GGA-PBEsol predicts that neutral As on the Bi site in Sc₄AsSb₂Bi in P2/m (vs. pure elements, 32 atoms/cell) has a formation enthalpy of -1.39 eV.
LDA gives the (0001) facet of CdO in P6₃/m (7.4 Å thick) (remark: doubtful: it includes the strain energy of another functional's geometry) a γ_surf of 0.74 J m⁻². In the lab, CdO (Fm-3m) shows a mean surface energy of 0.5 J/m² (rough surface enthalpy from heat of dissolution of powder, heat of solution calorimetry).
LDA predicts that Al₃Ni₃Fe₂ in Amm2 (remark: doubtful) has an E_form of -0.47 eV/atom.
PET-OMat-S (machine-learned potential) gives ordered Sn₂Ge₀.₅Si₀.₅C in Pm a shear modulus (VRH average) of 16.36 GPa, a polycrystalline Young's modulus (Hill) of 43.82 GPa, a highest zone-center phonon frequency of the computed cell of 1036 1/cm, a ν_VRH of 0.339, a polycrystalline longitudinal sound velocity of 3.556 km/s and a speed of sound (shear waves, polycrystal) of 1.753 km/s.
HISS predicts that Ni₂Pt₂FeMn in P1 has a D(E) averaged from about 0.4 eV below to about 0.4 eV above EF of 0.282 states/eV per atom, a spin polarization near the Fermi level of 6.65 % and a largest atomic spin magnetic moment of 4.213 μ_B.
r²SCAN predicts that the (11-20) surface of BaRu2O6 in P-31m (10.6 Å film) has a workfunction of 5.01 eV.
r²SCAN predicts that Zn₃Sr₄SF₁₃ in P6̄2m (mid pair) has a total spin magnetic moment of the cell of 2 μ_B and a largest atomic spin magnetic moment of 0.595 μ_B.
r²SCAN predicts that MgHgGePbP₄ in I4̄ has an E_form of -0.10 eV/atom.
EAM (force field) predicts that Al₄AgNi₃ in Im3̄m has an energy relative to the composition-weighted average of NiAl and AgAl in their Pm3̄m forms of 55.30 meV atom⁻¹.
r²SCAN predicts that the (100) facet of GaAg₂Sr₂ in C2/c (10.0 Å thick) has a mean nearest-neighbour (NN) spacing of 2.909 angstrom, a slab thickness between the outermost nuclei of 8.321 angstrom and a minimum nearest-neighbour distance of 2.689 angstrom.
SG4 gives an In-for-Ge substitution (site 4 of 4) in Ge₄C in P1̄ (1 in every 24 substituted) (remark: doubtful: it includes the strain energy of another functional's geometry) a substitution energy of 0.99 eV.
r²SCAN predicts that ordered Hf₀.₅Ti₀.₅RhSi in Pmn2₁ has an average distance from Hf to its 11 nearest neighbors of 2.852 angstrom.
GGA-PBEsol predicts that a Mo-for-Ti substitution in orthorhombic TiCaO₃ (12.5% Mo-doped) (remark: doubtful: differences from other cells or methods may come from unequal k-meshes, smearings or other settings) has a largest atomic spin magnetic moment of 0.205 μ_B.
GGA-PBEsol predicts that an Y-for-Zr substitution in Ga₃ZnZr₂ in R3̄m (1 in every 8 substituted) has a D(E) averaged from about 0.4 eV below to about 0.4 eV above EF of 0.482 states/eV per atom.
r²SCAN gives neutral Sb on the P site (site 2 of 7) in ordered InP₀.₈₇₅Sb₀.₁₂₅ in R3m (supercell of 48 atoms) an avg. 1NN radial relaxation around the defect (+ outward, − inward) of 0.189 angstrom and a maximum atomic displacement in the host lattice of 0.193 angstrom.
HSE predicts that neutral interstitial O in monazite-type CaSO₄ in P2₁/c (vs. pure elements, 24 atoms/cell) has a formation enthalpy of 2.83 eV.
BEEF-vdW gives neutral interstitial O in Au₄YCa₃ in Im3̄m (vs. pure elements, 32 atoms/cell) (remark: doubtful: it includes the strain energy of another functional's geometry) a formation enthalpy of -3.14 eV.
r²SCAN gives the (112̄0) facet of Ir₃Ru in R3̄m (12.1 Å thick) a workfunction of 4.74 eV.
HLE17 predicts that an isolated sheet of Sn₂ZrS₂Se₄ in Cm (2L) (remark: doubtful) has an ionization energy of 7.65 eV.
PBEsol+DMFT predicts that a neutral B vacancy in SrB₂MnO₆ in R3̄ (supercell of 40 atoms) has a largest screened d-shell local moment in the paramagnetic phase of 2.984 μ_B and a max. d-shell μ_inst of 3.181 μ_B.
r²SCAN predicts that RuH in Fm3̄m has a calculated energy band gap of 0.00 eV.
r²SCAN+rVV10 gives an isolated sheet of ordered MoS₀.₅Te₁.₅ in Pmn2₁ (2L) a calculated energy band gap of 0.73 eV.
HSE gives the (112̄0) facet of K₂CsAt₃ in P3̄m1 (10.4 Å thick) a calculated energy band gap of 3.70 eV.
HSE predicts that the (110) surface of W4Rh5Zn in P4/mmm (3.9 Å film) has a D(E) averaged from about 0.2 eV below to about 0.2 eV above EF of 0.657 states/eV per atom.